Simulation summary

compound; space group; theory; result
tetragonal Cs3MnF6; I4/mmm; HSE; computed smallest direct gap 3.55 eV
tetragonal Sc5Ir4Cu; P4/mmm; r²SCAN; "L* value 77; color coordinate a* 6; CIELAB b* 21; CIE 1976 a,b chroma 22"
triclinic ZnAu2(CN)8·8H2O; P-1; r2SCAN+rVV10 shifted to the HSE06 gap; "direct absorption edge (α = 1 μm⁻¹) 6.04 eV; computed absorption onset energy minus bandgap 0.49 eV; direct absorption edge (α = 10 μm⁻¹) 6.32 eV; α_dir(589 nm) 0.00 per μm; ideal solar conversion efficiency of a 0.5 micron thick PV cell without phonon-assisted absorption 0.0 %"
monoclinic ordered GeSe0.5S0.5; P21/m; r2SCAN+rVV10; "hole effective mass at 4° from the c axis 0.46 m_e; effective mass of holes in the b direction 1.7 m_e; effective hole mass along a direction tilted 4° from the normal to the b–c plane 1.8 m_e"
monoclinic RbNaPaS3; P21/m; r2SCAN+rVV10; "average QTAIM charge of Rb 0.79 e; average QTAIM charge of Na 0.87 e; average QTAIM charge of Pa 2.22 e; average QTAIM charge of S -1.29 e"
tetragonal TiVW6; P4/mmm; r²SCAN; volume per atom 15.5 Å^3/atom
rhombohedral La3Pt7B2; R-3m; r²SCAN; K0 167 GPa
tetragonal Ti8Cu3Ag; P4/mmm; r²SCAN; "average QTAIM charge of Cu -1.20 e; average QTAIM charge of Ag -1.00 e"